Computed values

| crystal | symmetry | functional | result |
|---|---|---|---|
| cubic CaYCd2 | Fm-3m | SevenNet-l3i5 (machine-learned potential) | volume 27.1 Å³/atom |
| MgAg2Zn3 | P6/mmm | PET-OMat-S (machine-learned potential) | elastic constant C44 29.18 GPa; Poisson's ratio (Hill average) 0.304; longitudinal speed of sound in a polycrystal 4.171 km/s; transverse speed of sound in a polycrystal 2.215 km/s; elastic Debye temperature 282.9 K |